{"formula": "Ge5Se3S3", "sg": "No. 8", "xc": "HSE06", "remark": "doubtful: it includes the strain energy of another functional's geometry", "mixing energy relative to Ge5Se6 and Ge5S6 in the C2/m structure [meV/atom]": 5.517}